Computed values

Q: What does Quantum ESPRESSO (PBE) give for a 20-micron zincblende AlN film with a doping level of 2 x 10^15 cm^-3?
A: The breakdown voltage is 4420 V, the log10 of the tunneling current at the breakdown voltage is -16.2 A/cm², the v_drift of electrons at breakdown is 1.18 10⁷ cm/s and the threshold energy for hole-initiated impact ionization is 3.92 eV.

Q: What does DFT (r2SCAN) give for tetragonal LaPdGe3 (I4mm)?
A: The theoretical density is 7.58 g/cm³, the formation energy ΔEcp relative to the most competing phases is 2 meV per atom, the cohesive energy of the solid is 4.64 eV atom⁻¹ and the density of states at the Fermi energy is 0.23 per eV per atom.

Q: What does DFT (r2SCAN) give for orthorhombic RbBi2F7 (Pmmn) (spin-paired calculation)?
A: The theoretical density is 5.86 g/cm³ and the cohesive energy of the solid is 3.84 eV atom⁻¹.

Q: What does DFT (r2SCAN) give for monoclinic Sr2LuSbO6 (C2/m)?
A: The theoretical density is 6.86 g/cm³, the formation energy ΔEcp relative to the most competing phases is -79 meV per atom and the cohesive energy of the solid is 5.70 eV atom⁻¹.
In the lab, Sr2LuSbO6 (cubic, Fm-3m) shows a density of 6.9 g/cm³.

Task: estimate the hybrid DFT (HSE06) result for orthorhombic Sc2SnSe4 (Pnma).
Answer: calculated electronic band gap 1.48 eV

Task: estimate the DFT (r2SCAN) result for trigonal Li2ThN2 (P-3m1).
Answer: ΔHf -1.21 eV atom⁻¹

Task: estimate the r2SCAN+rVV10 result for ZnIn2Se4 (I-4).
Answer: ΔHf -0.74 eV atom⁻¹

Task: estimate the DFT (r2SCAN) result for TiNbC2 (R-3m).
Answer: ΔHf -0.84 eV atom⁻¹

Task: estimate the r2SCAN+U result for ilmenite-type CuVO3 (R-3).
Answer: ΔHf -1.80 eV atom⁻¹

Q: What does r2SCAN+rVV10 give for hexagonal Y3Ni2Rh2I (P-6m2)?
A: The V/N is 21.8 Å³/atom.

Task: estimate the r2SCAN+rVV10 result for tetragonal CuGa5Se8 (P-42m).
Answer: theoretical density 5.29 g/cm³, formation energy ΔEcp relative to the most competing phases 0 meV per atom and cohesive energy of the solid 3.58 eV atom⁻¹

Q: What does DFT (r2SCAN) give for Nb5AlSn3 (Cmcm)?
A: The ΔHf is -0.13 eV atom⁻¹.

Task: estimate the r2SCAN+rVV10 result for Pb3Br7 (C2/m).
Answer: theoretical density 6.19 g/cm³, formation energy ΔEcp relative to the most competing phases 21 meV per atom and cohesive energy of the solid 2.90 eV atom⁻¹

Task: estimate the drift-diffusion with the PBEsol/HSE06 barrier result for the TiC/HfO2(1.9 nm)/SiO2(0.7 nm) MOS structure whose oxygen and contact planes respectively contain 3 N and 4 Al.
Answer: Vth 0.0280 V and number of channel carriers per unit area 10.4 10¹²/cm²

Task: estimate the VASP (HSE06 single points, Freysoldt) result for a monovacancy in ZrO2 (CN = 4 site, Δμ(O) = −4 eV) (remark: Fermi level 2 eV below the conduction edge).
Answer: formation energy (E_form) 1.93 eV

Task: estimate the DFT (r2SCAN) result for rhombohedral BaZrF6 (R-3).
Answer: calculated min. direct gap 7.57 eV